DFT results

* As4 Cd2 Si1 Sn1 in No. 82, V_{As}: r²SCAN+rVV10 with HSE06 band edges transition level above valence band (+1/0) 0.54 eV, transition level below conduction band (+1/0) 0.38 eV, transition level above valence band (0/-1) 0.56 eV, transition level below conduction band (0/-1) 0.35 eV
* As3 Mg2 P1 Sn2 in No. 5, Al_{Sn}, at the defect's most favorable μ limit: r²SCAN+rVV10 with HSE06 band edges formation energy with Fermi level at valence band top (charge 0) 1.43 eV, formation energy with Fermi level at valence band top (charge -1) 1.47 eV
* half-Heusler TiCoAs in F-43m, (100) surface, ending in half a plane of Co over TiAs, from the bulk band edges: r²SCAN electron affinity 3.0 eV
* Rh5 Ti3 in No. 55, neutral V_{Rh}, Wyckoff position 4h (0.19, 0.11, 0.5), in the Rh-rich limit: r²SCAN unrelaxed formation energy 2.54 eV, change of net moment 0.0 μB
* C7H9CuMo3N5O10 in P21/m: HSE calculated layer band gap 3.09 eV
* (4 0 -1) C4H5LiO2 surface in No. 15, terminated by H (out of H2C), with HC (out of H2C) and LiH2C2O beneath: r²SCAN+rVV10 tensile surface stress averaged over directions -0.1 N/m
* anatase TiO2, migration of the W interstitial, 6+ charge state: HSE (remark: In r2SCAN a form with the displaced host atom further from the guest, or the host further rearranged, lies up to 0.5 eV below the lowest compact form) migration barrier (in all three dimensions) 2.69 eV
* trirutile Bi2MgO6, V_{Mg}: HSE (remark: further charges may be stable) transition level above valence band (+2/+1) 0.96 eV, transition level below conduction band (+2/+1) 0.07 eV
* (1 0 0) Cd1 Hg2 Se1 Te2 surface in No. 36, HgTe-terminated, with CdSe beneath: r²SCAN+rVV10 surface energy 0.2 J/m2
* 2H-WSe2, Na_{i}, at the defect's most favorable μ limit: r²SCAN+rVV10 with HSE06 band edges formation energy with Fermi level at valence band top (charge +1) 0.62 eV, formation energy with Fermi level at valence band top (charge 0) 2.07 eV
* Ba3 S4 Sn1 Te1 in No. 63, Sb_{Sn}: r²SCAN+rVV10 with HSE06 band edges (remark: further charges may be stable) emission width at 300 K (hole capture at charge -1) 0.48 eV
* As1 Se3 Sn1 in No. 186: r²SCAN+rVV10 volume 24 Å³/atom
* zeta-Nb2O5, W_{Nb}: HSE (remark: further charges may be stable) zero phonon line (hole capture at charge 0) 3.53 eV, relaxation energy (hole capture at charge 0) 0.73 eV, mean phonon energy (hole capture at charge 0) 91 meV, lower bound on the Huang Rhys factor (hole capture at charge 0) 8.0, classical barrier to nonradiative capture (hole capture at charge 0) 2.71 eV, emission peak if radiative (hole capture at charge 0) 2.80 eV
* Bi1 O3 Sc1 in No. 161, Fe_{Sc}: HSE (remark: further charges may be stable) transition level above valence band (+2/0) 0.45 eV, transition level below conduction band (+2/0) 3.84 eV, transition level above valence band (0/-1) 2.75 eV, transition level below conduction band (0/-1) 1.54 eV, transition level above valence band (-1/-3) 3.94 eV, transition level below conduction band (-1/-3) 0.35 eV
* In1 O3 Si1 in No. 162, C_{O}: HSE transition level above valence band (-1/-2) 3.27 eV, transition level below conduction band (-1/-2) 1.08 eV
* (1 1 0) defect chalcopyrite ZnGa2Te4 surface in No. 82, terminated by a half-occupied layer of GaTe2, with Te beneath, from the bulk band edges: HSE ionization energy 5.9 eV